First-principles data

* Sc3GaO6 (R-3, No. 148), temperature: 300, mass of: O, mass: 30.0: Boltzmann equation in r2SCAN, with O's mass set to 30 relative coherence contribution to the lattice thermal conductivity at room temperature (BTE, r2SCAN, one element's mass changed) 7.85 %, Γ_4ph/Γ_total of heat-carrying phonons at room temperature (r2SCAN, BTE, mass of one element changed) 3.1 %, mean free path Λ_50 at which the normalized cumulative κ_lat reaches 0.5 (r²SCAN BTE, one element's mass modified, T = 300 K) 43.4 nm, lattice thermal conductivity along the a axis at room temperature from the Boltzmann transport equation in r2SCAN with the atomic mass of one element changed 11.24 W m⁻¹ K⁻¹, b-direction κ_ph at room temperature from the Peierls–Boltzmann equation at the r²SCAN level, with one element assigned a different atomic mass 11.24 W m⁻¹ K⁻¹, κ_L along c at room temperature (r2SCAN BTE, mass of one atomic species changed) 10.48 W m⁻¹ K⁻¹
* Si2Te (Cmcm, No. 63): HSE06+D3 calculated bandgap 0.0 eV
* Li2PdO2 (Immm, No. 71), temperature: 600, bands: hse06, doping: 19: Boltzmann transport with scattering in proportion to the density of states (r2SCAN's bands fitted to HSE06's, with spin-orbit coupling) Seebeck coefficient at 600 K and an electron concentration of 10¹⁹ cm⁻³ (scattering rate proportional to the DOS) -421 uV/K, S (p = 10¹⁹ cm⁻³, T = 600 K, 1/τ ∝ DOS) 493 uV/K
* Hf2N2S (Immm, No. 71): AMSET without the carriers' screening of phonons (r2SCAN's bands fitted to HSE06's, with spin-orbit coupling) Fröhlich scattering fraction for electrons in the impurity-free crystal at 600 K 93 %, thermoelectric power factor (PF) anisotropy ratio, best/worst axis, with electron doping optimised for the best axis (AMSET, T = 600 K) 2.6, maximum n-type power factor along the best axis at 600 K (AMSET) 26.3 μW/(cm K²), σ (AMSET, n_e = 10¹⁹ cm⁻³, T = 600 K) 20 S/cm, electron drift mobility μ computed using AMSET at a carrier density of 10¹⁹ cm⁻³ and 600 K 12 cm²/(V s)
* Sr3Au4Ge4 (Immm, No. 71): r²SCAN formation energy -0.7 eV per atom
* YSc2Sb (Cmcm): G₀W₀@r2SCAN inelastic lifetime τ of 2 eV electrons in the G0W0 approximation 3.3 fs, G₀W₀ IMFP for 2 eV electrons 0.7 nm, G₀W₀ IMFP for 5 eV electrons 0.2 nm, hot-hole lifetime at 2 eV (G0W0) 3.1 fs, hole λ_inel (2 eV, G₀W₀) 0.6 nm
* SrSb3 (C2/m, No. 12): r²SCAN bulk elastic modulus 31 GPa
* Ti2NbBi (P42/mmc), (221) surface: r²SCAN work function φ 3.8 eV